Calculated properties

RuBiO<sub>3</sub> (No. 161) was studied in SevenNet-0 (machine-learned potential) (remark: doubtful: it relaxed to a cell whose proportions differ from the given one's by over 8%), where its Hill shear modulus equals 26.55 GPa, its Young's modulus E in the Hill approximation equals 73.99 GPa, its C<sub>11</sub> equals 179.2 GPa, its C<sub>12</sub> equals 134.4 GPa, its C<sub>13</sub> equals 94.38 GPa and its C<sub>33</sub> equals 110.3 GPa. Cs2Na2SiO4 (P-1) was studied in MACE-MPA-0 (machine-learned potential), where its Hill shear modulus equals 9.31 GPa, its Young's modulus E in the Hill approximation equals 25.41 GPa, its maximum zone-centre vibrational frequency of the computational cell equals 874.2 1/cm, its Poisson's ratio (Hill) equals 0.364, its longitudinal wave velocity of the polycrystalline aggregate equals 3.367 km/s and its aggregate shear-wave velocity V<sub>S</sub> equals 1.556 km/s. Within DFT-PBEsol, Sn<sub>2</sub>GeSeTe<sub>2</sub> (No. 156) is found to have a Hill shear modulus of 28.93 GPa, a Young's modulus E in the Hill approximation of 71.11 GPa, a C<sub>11</sub> of 91.49 GPa, a C<sub>12</sub> of 22.00 GPa and a C<sub>13</sub> of 29.88 GPa. spinel cadmium aluminum sulfide was studied in DFT-PBE, where its Hill shear modulus equals 33.82 GPa, its Young's modulus E in the Hill approximation equals 88.87 GPa, its C<sub>11</sub> equals 102.7 GPa, its C<sub>12</sub> equals 68.16 GPa, its C<sub>44</sub> equals 52.93 GPa and its Poisson's ratio (Hill) equals 0.314. K4ZnPAs (R3m) was studied in DFT-PBEsol, where its Hill shear modulus equals 8.53 GPa, its Young's modulus E in the Hill approximation equals 22.07 GPa, its C<sub>11</sub> equals 32.19 GPa, its C<sub>12</sub> equals 10.66 GPa and its C<sub>13</sub> equals 7.86 GPa. Within SevenNet-l3i5+D3(BJ) (machine-learned potential), SnHfCa<sub>2</sub>O<sub>6</sub> (No. 14) is found to have a Hill shear modulus of 84.77 GPa, a Young's modulus E in the Hill approximation of 216.4 GPa, a maximum zone-centre vibrational frequency of the computational cell of 748.6 1/cm, an energy relative to the composition-weighted average of CaSnO<sub>3</sub> and CaHfO<sub>3</sub> in their Pnma forms of -7.380 meV per atom, a Poisson's ratio (Hill) of 0.276 and a longitudinal wave velocity of the polycrystalline aggregate of 6.643 km/s. Within MACE-MPA-0 (machine-learned potential), AgCuNiSn (F-43m) is found to have a Hill shear modulus of 25.29 GPa, a Young's modulus E in the Hill approximation of 70.41 GPa, a C<sub>11</sub> of 116.2 GPa, a C<sub>12</sub> of 104.9 GPa and a C<sub>44</sub> of 59.96 GPa. Within MACE-MPA-0 (machine-learned potential), FeCo3PtNi3 (Pmm2) is found to have a Hill shear modulus of 94.02 GPa, a Young's modulus E in the Hill approximation of 243.4 GPa and a Poisson's ratio (Hill) of 0.294. Zn<sub>2</sub>Ru<sub>3</sub>FeGe<sub>2</sub> (No. 107) was studied in PET-OMat-S (machine-learned potential), where its Hill shear modulus equals 56.45 GPa, its Young's modulus E in the Hill approximation equals 151.0 GPa, its maximum zone-centre vibrational frequency of the computational cell equals 257.8 1/cm and its energy relative to the composition-weighted average of Ru<sub>2</sub>ZnGe and Fe<sub>2</sub>ZnGe in their P4/mmm forms equals -5.826 meV per atom. Ru4Cu3Al3 (C2/m) was studied in PET-OMat-S (machine-learned potential), where its Hill shear modulus equals 68.81 GPa, its Young's modulus E in the Hill approximation equals 183.1 GPa, its Poisson's ratio (Hill) equals 0.330, its longitudinal wave velocity of the polycrystalline aggregate equals 5.654 km/s, its aggregate shear-wave velocity V<sub>S</sub> equals 2.846 km/s and its Debye temperature from elastic constants equals 401.9 K. PbCdLa<sub>3</sub>Ca<sub>3</sub> (No. 166) was studied in SevenNet-l3i5 (machine-learned potential), where its Hill shear modulus equals 12.80 GPa, its Young's modulus E in the Hill approximation equals 33.37 GPa, its C<sub>11</sub> equals 45.81 GPa, its C<sub>12</sub> equals 18.06 GPa, its C<sub>13</sub> equals 18.21 GPa and its C<sub>33</sub> equals 54.19 GPa. thallium gallium ditelluride (No. 140) was studied in DFT-PBE, where its Hill shear modulus equals 11.70 GPa, its Young's modulus E in the Hill approximation equals 29.69 GPa, its C<sub>11</sub> equals 31.31 GPa, its C<sub>12</sub> equals 15.18 GPa, its C<sub>13</sub> equals 11.56 GPa and its C<sub>33</sub> equals 57.94 GPa. Within PET-OMat-S (machine-learned potential), ZrTi<sub>2</sub>CN<sub>2</sub> (No. 107) is found to have a Hill shear modulus of 159.1 GPa, a Young's modulus E in the Hill approximation of 392.5 GPa, a C<sub>11</sub> of 464.5 GPa, a C<sub>12</sub> of 168.0 GPa, a C<sub>13</sub> of 127.9 GPa and a C<sub>33</sub> of 436.5 GPa. IrWO<sub>4</sub> (No. 65) was studied in PET-OMat-S (machine-learned potential) (remark: doubtful: it relaxed to a cell whose proportions differ from the given one's by over 8%), where its Hill shear modulus equals 89.51 GPa, its Young's modulus E in the Hill approximation equals 239.3 GPa, its Poisson's ratio (Hill) equals 0.337, its longitudinal wave velocity of the polycrystalline aggregate equals 5.865 km/s, its aggregate shear-wave velocity V<sub>S</sub> equals 2.912 km/s and its Debye temperature from elastic constants equals 430.6 K. Within SevenNet-0 (machine-learned potential), Pb<sub>2</sub>TiBeCa (No. 129) is found to have a Hill shear modulus of 12.61 GPa, a Young's modulus E in the Hill approximation of 35.24 GPa, a C<sub>11</sub> of 63.76 GPa, a C<sub>12</sub> of 54.40 GPa, a C<sub>13</sub> of 47.86 GPa and a C<sub>33</sub> of 94.30 GPa. Within SevenNet-0 (machine-learned potential), scandium orthotantalate (No. 12) is found to have a Hill shear modulus of 49.52 GPa, a Young's modulus E in the Hill approximation of 134.1 GPa, a maximum zone-centre vibrational frequency of the computational cell of 832.5 1/cm, a Poisson's ratio (Hill) of 0.354, a longitudinal wave velocity of the polycrystalline aggregate of 6.191 km/s and an aggregate shear-wave velocity V<sub>S</sub> of 2.943 km/s.